First-principles data

* InB3N3Sb (space group Cm, #8): r²SCAN ⟨d⟩ from the B site to its 3 NNs 1.462 Å